First-principles data

## Sr3In5 (space group Cmcm), neutral strontium vacancy (VSr), Sr-rich chemical potential, lattice site 4c, frac. coords. [0, 0.13, 0.25]
r2SCAN meta-GGA results
defect formation energy without geometry optimisation: 2.47 eV

## LaOS (space group Cmce), Cl on O's site, in the growth that favours it most
r2SCAN with HSE06 band edges results
remark: further charges may be stable
formation energy E_f of the defect with charge +1 for a Fermi level at the top of the valence band: 1.60 eV

## GeTe2 (space group I-42d), (001) surface, ending in Ge over 2 Te, from the bulk band edges
r2SCAN+rVV10 results
electron affinity: 4.87 eV

## GdTi0.625Ga0.375O3 (space group Pnma), chemically disordered alloy
r2SCAN+U results
formation energy per atom: -3.35 eV/atom

## Al2CS (space group I-42d), (0 0 1)-oriented surface, terminated by a half-occupied layer of Al over CS
r2SCAN meta-GGA results
surface formation energy: 2.54 J/m^2

## FeSi-type ruthenium monosilicide, (1 1 0)-oriented surface, terminated by Si over RuSi, from the bulk band edges
r2SCAN meta-GGA results
ionization potential: 5.24 eV

## ordered Hf0.5Zr0.5O2 (space group Pc), vacancy–vacancy defect pair (VO–VO), compositionally ordered alloy
HSE06 hybrid DFT results
metastable (4+/3+) transition level above the valence band: 3.76 eV
metastable (4+/3+) transition level below the conduction band: 1.82 eV
metastable (3+/2+) triple donor level above the valence band: 3.58 eV
metastable (3+/2+) triple donor level below the conduction band: 2.00 eV
metastable (0/-) acceptor level above the valence band: 4.98 eV
metastable (0/-) acceptor level below the conduction band: 0.60 eV

## Zr4NbC4 (space group I4/m), (1 1 0)-oriented surface, terminated by a half-occupied layer of Nb over ZrC
r2SCAN meta-GGA results
surface formation energy: 2.50 J/m^2

## NdBi2O4I (space group P4/mmm), oxygen vacancy (VO), in the growth environment that most promotes this defect
r2SCAN with HSE06 band edges results
remark: further charges may be stable
formation energy ΔE_f with the Fermi level at the center of the bandgap: -0.22 eV

## KLi2AsSe4 (space group I-42m), magnesium on the lithium site (MgLi), in the growth environment that most promotes this defect
r2SCAN+rVV10 with HSE06 band edges results
remark: further charges may be stable
formation energy E_f of the defect with charge +1 for a Fermi level at the top of the valence band: -0.44 eV

## scandium dioxide (space group C2/m), interstitial hydrogen (H(i)), atomic chemical potentials pinned by the products of host decomposition
r2SCAN with HSE06 band edges results
formation energy ΔE_f with the Fermi level at the center of the bandgap: 2.48 eV

## RTP (RTP), nitrogen on the oxygen site (NO), Wyckoff site 4a, x = 0.11, y = 0.81, z = 0.53
r2SCAN with HSE06 band edges results
(3+/2+) triple donor level above the valence band: 0.59 eV
(3+/2+) triple donor level below the conduction band: 4.20 eV
(0/-) acceptor level above the valence band: 2.36 eV
(0/-) acceptor level below the conduction band: 2.43 eV